First-principles data

At the r2SCAN+rVV10 level, a lone copper adatom on a pseudomorphic Pd monolayer film on Ru(0001) (remark: the added element's arrangement is assumed) shows a dTS(ad–Pd), shortest, lowest-barrier hop of 2.41 angstrom, a height above the topmost atom of the clean surface at the saddle point of the lowest-barrier hop of 1.91 angstrom, a net Bader charge at the saddle point of the lowest-energy hopping path of 0.21 e and a magnitude of the adatom's Hirshfeld spin moment at the transition state of the lowest-barrier hop of 0.00 μB. At the r2SCAN+rVV10 level, an isolated Cu atom adsorbed on Mo(110) covered by two pseudomorphic Pd overlayers (remark: the adatom is partly embedded, or the surface buckles under it; probably depends on the cell's size; the added element's arrangement is assumed) shows an adatom–Pd bond length (shortest) at the most stable site of 2.44 angstrom, a vertical distance above the outermost atom of the clean surface, at the minimum-energy site of 1.52 angstrom, a q_Bader at the most stable adsorption site of 0.25 e and a Hirshfeld spin moment (absolute value) of the adsorbed atom at its global-minimum adsorption site of 0.00 μB. At the PBEsol level, a single Al adatom on Pd(111) shows a dTS(ad–Pd), shortest, lowest-barrier hop of 2.30 angstrom, a height above the topmost atom of the clean surface at the saddle point of the lowest-barrier hop of 1.70 angstrom, a net Bader charge at the saddle point of the lowest-energy hopping path of 1.22 e and a magnitude of the adatom's Hirshfeld spin moment at the transition state of the lowest-barrier hop of 0.00 μB.